At the HSE06-D3(BJ)//r2SCAN+rVV10 level, the reaction O-H* + Hf(NEtMe)4 → O-Hf(NEtMe)3* + HNEtMe (Hf(NEtMe)4 = tetrakis(ethylmethylamido)hafnium) on amorphous HfO₂ with 6.7 OH/nm² (1.19 nm² cell) (remark: not checked against measurements; crowded by its periodic images; one patch of a glass that a learned potential made) shows a reaction energy (from the separated reactants to the separated products) of -2.55 eV.